DFT results

| Crystal | Case | Functional | Remark | Result |
|---|---|---|---|---|
| interstitial H near the interface of SiO2 on the polar faces of Al0.25Ga0.75N | 3.6 Å into the amorphous SiO2 from interface 1, the metal face, (0001), of Al0.25Ga0.75N against SiO2, bonded to 1 O at charge +1, bonded to 1 Si at charge -1, Fermi level at the VBM of Al0.25Ga0.75N, against H2 molecules | HISS | one site in one model; its depth differs with its charge; not checked against measurements | formation energy of the defect with charge q = +1 -2.74 eV |
| NH2NH adsorbed on the Ru(0001) surface precovered with 2.9 × 10^14 PF3/cm² | slab area 1.02 × 10⁻¹⁴ cm² per cell | optB88-vdW//rev-vdW-DF2 | the same calculation in rev-vdW-DF2 missed its lab check on clean surfaces | formation energy referenced to gas-phase NH3 and H2 -0.12 eV; change in adsorption energy relative to the clean surface (positive = weaker binding) -0.20 eV |
| N on O's site near the interface of amorphous Al2O3 on amorphous InGaZnO4 | 5.2 Å into the amorphous Al2O3 from interface 2, at a site bonded to 3 Al, Fermi level at the VBM of amorphous InGaZnO4, against N2 molecules and O2 molecules | HSE06 | one site in one model; includes a wider rearrangement of the stack; not converged with the cell's size; not checked against measurements | formation energy of the defect with charge q = +2 1.31 eV; formation energy of the defect with charge q = +1 3.50 eV |
| O_i close to the Si(001)–HfO2 boundary | 8.0 Å into the Si from interface 2, the lower (001) face of Si against HfO2, bonded to 2 Si at charge 0, Fermi level at the VBM of Si, against O2 molecules | HSE06 | one site in one model; not converged with the cell's size; not checked against measurements | formation energy of the defect with charge q = 0 -2.75 eV |
| In vacancy close to the interface between HfO2 and the In-terminated InAs(001) surface | 1.0 Å into the InAs from interface 2, the lower cation-terminated (001) face of InAs against HfO2, at a site bonded to 2 As + 2 O, Fermi level at the VBM of InAs, against tetragonal In | r2SCAN | one site in one model; the defect moves or rebonds away from this site; not checked against measurements | formation energy of the defect with charge q = +3 1.49 eV; formation energy of the defect with charge q = +2 1.76 eV; formation energy of the defect with charge q = +1 1.55 eV; formation energy of the defect with charge q = 0 2.25 eV; formation energy of the defect with charge q = -1 2.65 eV |
| Al(dmap)(CH3) adsorbed on Al-terminated θ-CuAl2(001) precovered with 3.3 dmap per nm² | 1.83 nm² cell, dmap: 1-dimethylamino-2-propoxide | RPBE//rev-vdW-DF2 | the same calculation in rev-vdW-DF2 missed its lab check on clean surfaces | formation energy E_f with respect to solid aluminum and gaseous CH4, H2O, NH3 and H2 7.13 eV |
| adsorbed RhCl(PF3) on Rh(100) | - | r2SCAN+rVV10//rev-vdW-DF2 | the same calculation in rev-vdW-DF2 missed its lab check | formation energy E_f with respect to solid rhodium and gaseous HCl, HF, PH3 and H2 -4.19 eV |
| CH3CHCCHCCHCH adsorbed on Co/Si-terminated CoSi2(110) | - | r2SCAN+rVV10//rev-vdW-DF2 | the same calculation in rev-vdW-DF2 missed its lab check | formation energy referenced to gas-phase CH4 and H2 6.51 eV |
| interstitial H in amorphous In-Ga-Sn oxide (In:Ga:Sn = 1:1:1) | mean over sites, Fermi level at the conduction band minimum, against ½H2 | DD-PBE0 | a learned potential made the glass; not checked against measurements; some of its traps are shallow in r2SCAN, and may ionise in a larger cell | formation energy at charge -1 -0.13 eV |
| Cl on O's site in amorphous InGaZnO4 of low density (5.53 g/cm³) | at an O site originally bonded to In at 2.14 Å, In at 2.18 Å, In at 2.25 Å, In at 2.26 Å, Fermi level at the conduction band minimum, against ½Cl2 and ½O2 | HSE06 | a learned potential made the glass; not checked against measurements; one site in one model | formation energy at charge +1 0.55 eV |
| an interstitial N2 molecule in amorphous In-Ga-Zn oxide (In:Ga:Zn = 5:1:6) | at a site beside a void where it rests at charge 0 as an N2 molecule, with N bonded to Zn at 2.49 Å, and N bonded to no metal, Fermi level at the conduction band minimum, against N2 gas | DD-PBE0 | a learned potential made the glass; not checked against measurements; without dispersion; one site in one model | formation energy at charge 0 0.89 eV |
| SiH3SiH2SiH2 adsorbed on (100)-oriented, Co/Si-terminated CoSi after prior adsorption of 8.5 Cl atoms per nm² | slab area 1.17 × 10⁻¹⁴ cm² per cell | rev-vdW-DF2 | this method missed its lab check on clean surfaces; the surface itself rearranges; the layer rearranges into a higher form than its reference, and a lower one may exist | formation energy referenced to gas-phase SiH4 and H2 0.46 eV |
| In interstitial at the a-SiO2/a-InGaZnO4 interface, structural model 2 | 3.7 Å into the amorphous SiO2 from interface 2, bonded to 4 O at charge +3, bonded to 1 O at charge +1, Fermi level at the VBM of amorphous InGaZnO4, against tetragonal In | HISS | one site in one model; a hybrid's energy for a metal is a doubtful reference; not checked against measurements | formation energy of the defect with charge q = +1 -3.51 eV |
| interstitial O near the interface of amorphous La2O3 on amorphous SiO2 | 3.3 Å into the amorphous La2O3 from interface 1, bonded to 3 La + 1 O at charge 0, bonded to 4 La at charge -2, Fermi level at the VBM of amorphous La2O3, against O2 molecules | HSE06 | one site in one model; not checked against measurements | formation energy of the defect with charge q = 0 -0.40 eV |
| Ga vacancy point defect near the junction of GaN(0001) and Al0.5Ga0.5N lattice-coherent with it in the plane | 6.2 Å inside GaN from interface 1 (GaN Ga face (0001) against Al0.5Ga0.5N), bonded to 4 N, E_F at the top of the GaN valence band, μ_Ga = μ(α-Ga) | HSE06 | one site in one model; the defect moves or rebonds away from this site; a hybrid's energy for a metal is a doubtful reference; not checked against measurements | formation energy of the defect with charge q = +4 5.09 eV; formation energy of the defect with charge q = +3 5.28 eV; formation energy of the defect with charge q = +2 6.19 eV |
| CCCHCC adsorbed on (110)-oriented, Al/Co-terminated CoAl after prior adsorption of 3.3 I atoms per nm² | slab area 0.91 × 10⁻¹⁴ cm² per cell | r2SCAN+rVV10//rev-vdW-DF2 | the same calculation in rev-vdW-DF2 missed its lab check on clean surfaces; the slab's lower magnetic state isn't used | formation energy referenced to gas-phase CH4 and H2 8.51 eV; change in adsorption energy relative to the clean surface (positive = weaker binding) 1.02 eV |
| cyclo-[C(CHCH2)CHCHCHCH] on Al-terminated Ni2Al3(10-11) | - | RPBE//rev-vdW-DF2 | the same calculation in rev-vdW-DF2 missed its lab check | formation energy referenced to gas-phase CH4 and H2 7.76 eV |
| O_i close to the Si(110)–SiO2 boundary | interface 2, 1.2 Å into the Si, coordinated by 2 Si in charge state 0 and 2 Si in charge state -2, Fermi level at the valence-band maximum of Si, relative to the O2 molecule | HISS | one site in one model; not checked against measurements | formation energy of the defect with charge q = 0 -3.81 eV |
| interstitial oxygen near the interface of SiO2 with Si0.5Ge0.5(001) pseudomorphically strained to Si | 1.7 Å into the Si0.5Ge0.5 from interface 1, bonded to 2 Si at charge 0, bonded to 3 Si at charge -2, Fermi level at the VBM of Si0.5Ge0.5, against O2 molecules | HSE06 | one site in one model; not checked against measurements | formation energy of the defect with charge q = 0 -4.34 eV |
| interstitial-type N defect near the boundary of a SiO2 layer on Si3N4 | 1.7 Å into the amorphous SiO2 from interface 1, bonded to 3 Si at charge +1, bonded to 2 Si at charge -3, Fermi level at the VBM of amorphous Si3N4, against N2 molecules | r2SCAN | one site in one model; a lower electronic state wasn't relaxed; includes a wider rearrangement of the stack; the defect moves or rebonds away from this site; not converged with the cell's size; not checked against measurements | formation energy of the defect with charge q = +1 4.39 eV |
| Al on Ga's site near the interface of Al2O3 on GaN(0001) | 0.8 Å into the GaN from interface 1, the Ga face, (0001), of GaN against Al2O3, at a site bonded to 3 N + 1 O, Fermi level at the VBM of GaN, against fcc Al and α-Ga | HSE06 | one site in one model; a hybrid's energy for a metal is a doubtful reference; not checked against measurements | formation energy of the defect with charge q = 0 -1.97 eV |
| Ni(CH2CHCH2)Cp adsorbed on Ni-terminated δ-Ni2Si(100) (axes b < a < c) precovered with 7.6 H per nm² | slab area 1.05 × 10⁻¹⁴ cm² per cell | RPBE//rev-vdW-DF2 | the same calculation in rev-vdW-DF2 missed its lab check on clean surfaces | ΔE_form vs. gas-phase CpNi(CH2CHCH2) 0.27 eV |
| SiHI2* on Si-terminated PtSi(011) (b < a < c) at a preadsorbed F coverage of 5.1 nm⁻² | slab area 1.58 × 10⁻¹⁴ cm² per cell | RPBE//rev-vdW-DF2 | the same calculation in rev-vdW-DF2 missed its lab check on clean surfaces | formation energy relative to HI(g), SiH4(g) and H2(g) -0.43 eV; change in adsorption energy relative to the clean surface (positive = weaker binding) 1.43 eV |
| Ga_Si near the Si3N4/Al0.25Ga0.75N polar-face interfaces | 0.8 Å into the amorphous Si3N4 from interface 2, the N face, (000-1), of Al0.25Ga0.75N against Si3N4, at a site bonded to 4 N, Fermi level at the VBM of Al0.25Ga0.75N, against α-Ga and Si | HISS | one site in one model; a hybrid's energy for a metal is a doubtful reference; not checked against measurements | formation energy of the defect with charge q = 0 3.48 eV; formation energy of the defect with charge q = -1 4.92 eV |